Simulation summary

Compound & System & Method & Remark & Result \\
\hline
amorphous Si2N2O with 1.7 NH2, 3.4 OH and 3.4 NH per nm² & etch step (*O)SiF3 + HF(g) + HF(g) → *OH + HF(g) + SiF4(g) (HF breaking the last Si-O back bond, with a second HF as the proton's relay; once the site has reacted with 2 HF; the site also has a dative bond to *NH2), at the Si that starts bonded to F at 1.64, F at 1.64, F at 1.67, N at 1.75 and O at 1.77 Å, whose 1.77 Å bond breaks, 1.18 nm² cell & r2SCAN+rVV10 & its edge-sharing tetrahedra may be unusually reactive; one patch of a glass that a learned potential made; one site of one small amorphous model; the reference surface relaxed to a lower form; the surface is metastable, as it has a lower form & E$_{HOMO}$ − E$_{vac}$ of the slab (after the step, any gaseous product desorbed) -5.26 eV; lowest unoccupied energy level of the slab relative to vacuum after the reaction step and removal of any gaseous product -0.99 eV; Δμ per cell along the outward normal (final minus initial surface, any gaseous product removed) 0.55 e Å \\
α-cristobalite SiO2(101) with 4.9 single silanols per nm² & reaction In-O-H* + ZnEt2 → In-O-ZnEt* + C2H6 (next cycle's ligand exchange; following O-H* + InMe3 → O-InMe2* + CH4 and then O-InMe2* + H2O → O-InMe(OH)* + CH4 and then O-InMe(OH)* + H2O → O-In(OH)2* + CH4; the grafted In is bonded to one O and one OH of the surface), 1.63 nm² cell & r2SCAN+rVV10 & other bonds change too; the starting surface has a lower form & energy of the slab's highest occupied state with respect to vacuum after reaction and desorption of any gaseous byproduct -5.97 eV; slab LUMO energy relative to vacuum after the reaction step (any gaseous product removed) -2.86 eV; Δμ$_z$ per cell (z outward, surface after the step minus surface before, any gaseous product removed) 0.03 e Å \\
Ge(100)(2×1) with two I atoms per dimer (one on each Ge) & etch step (*Ge)2(*GeI)GeI + F2(g) → (*Ge)2GeIF + *GeIF (F2 breaking the Ge-Ge dimer bond), 1.28 nm² slab model & r2SCAN+rVV10 & its k-points omit Γ, so the gap may be too wide & energy of the highest occupied state of the initial slab, referenced to vacuum -5.54 eV; lowest unoccupied level of the slab relative to the vacuum level before reaction -4.41 eV; E$_{HOMO}$ − E$_{vac}$ of the slab (after the step, any gaseous product desorbed) -5.51 eV; lowest unoccupied energy level of the slab relative to vacuum after the reaction step and removal of any gaseous product -4.47 eV \\
bare α-Al2O3(0001) & reaction Ta(NtBu)(NEt2)3 → Ta(NtBu)(NEt2)2* + NEt2* (dissociative adsorption), lateral cell size 1.37 nm² & r2SCAN+rVV10 & - & energy of the slab's highest occupied state with respect to vacuum prior to reaction -6.70 eV; slab LUMO energy relative to vacuum before the reaction step -1.34 eV; Δμ$_⊥$ per cell (TS minus unreacted surface, positive toward vacuum) 0.38 e Å \\
clean Si(001)-2×1 & reaction GeH3SiH3(g) → GeH2SiH3* + H* (dissociative adsorption) at facing atoms of two dimer rows (bare Si and bare Si), 2.36 nm² cell & r2SCAN+rVV10 & its k-points omit Γ, so the gap may be too wide & energy of the slab's highest occupied state with respect to vacuum prior to reaction -5.35 eV; slab LUMO energy relative to vacuum before the reaction step -4.77 eV \\
β-Si$_3$N$_4$(0001) with respective NH$_2$ and NH surface densities of 6.0 and 6.0 nm⁻² & reaction N-SiMe(NMe2)2* + NH3 → N-SiMe(NH2)(NMe2)* + HNMe2 (co-reactant's ligand exchange; following N-H* + SiMe(NMe2)3 → N-SiMe(NMe2)2* + HNMe2; the grafted Si is bonded to one NH of the surface), lateral cell size 1.50 nm² & r2SCAN+rVV10 & - & energy of the slab's highest occupied state with respect to vacuum after reaction and desorption of any gaseous byproduct -4.48 eV; slab LUMO energy relative to vacuum after the reaction step (any gaseous product removed) -0.67 eV; Δμ$_z$ per cell (z outward, surface after the step minus surface before, any gaseous product removed) -0.03 e Å \\
Si0.5Ge0.5(100)-(2×1), with one Cl on each dimer atom & etch step (*Si)SiCl3 + *Ge-Cl → *Si-*Ge + SiCl4(g), where the two that stay were already bonded before the step (SiCl4 leaving, with a neighbour's Cl; once the site has reacted with 2 Cl2), at the Si that starts bonded to Cl at 2.05, Cl at 2.05, Cl at 2.06 and Si at 2.46 Å, whose 2.46 Å bond breaks, 1.22 nm² cell & r2SCAN+rVV10 & includes the strain of a crowded layer; its k-points omit Γ, so the gap may be too wide; one random arrangement of the alloy & energy of the highest occupied state of the initial slab, referenced to vacuum -6.35 eV; lowest unoccupied level of the slab relative to the vacuum level before reaction -4.72 eV \\